Calculations on gaseous BH3(NMe3)⁺ (doublet, cation of: trihydrido(trimethylamine)boron) with ωB97X-D3(BJ) yield a highest net Hirshfeld spin carried by any one H atom bonded only to the central B of 0.23 and a Hirshfeld spin population on the trimethylamine ligand of 0.09.

Calculations on gaseous BH3(PMe3)⁺ (doublet, cation of: trihydrido(trimethylphosphine)boron) with ωB97X-D3(BJ) yield a highest net Hirshfeld spin carried by any one H atom bonded only to the central B of 0.18 and a Hirshfeld α − β electron population of the P(CH₃)₃ ligand of 0.11.